According to TASK, an N vacancy near the interface of Al2O3 on Al0.25Ga0.75N(0001) (6.1 Å into the Al0.25Ga0.75N from interface 2, the N face, (000-1), of Al0.25Ga0.75N against Al2O3, at a site bonded to 4 Ga) (remark: one site in one model; not converged with the cell's size; the same calculation in HSE06 missed its lab check) has a trap energy E_T − E_V for the +3/+1 transition, with respect to the Al0.25Ga0.75N valence band of 0.44 eV.
According to HISS, N on O's site near the interface of SiO2 on the polar faces of Al0.25Ga0.75N (5.6 Å into the amorphous SiO2 from interface 1, the metal face, (0001), of Al0.25Ga0.75N against SiO2, at a site bonded to 2 Si) (remark: one site in one model; the same calculation in HSE06 missed its lab check) has a trap energy E_T − E_V for the +1/0 transition, with respect to the Al0.25Ga0.75N valence band of 0.95 eV and a trap energy E_T − E_V for the 0/-1 transition, with respect to the Al0.25Ga0.75N valence band of 3.14 eV.
At the r2SCAN meta-GGA level, a (V_N + 2H) defect near the interface of Si3N4 on the polar surfaces of Al0.25Ga0.75N (1.4 Å deep in Al0.25Ga0.75N, measured from interface 1, its cation face (0001) adjoining Si3N4) (remark: one site in one model; the passivant doesn't stay bonded at the defect; its depth differs with its charge; the same calculation in HSE06 missed its lab check) shows a trap energy E_T − E_V for the +3/+1 transition, with respect to the Al0.25Ga0.75N valence band of 1.55 eV.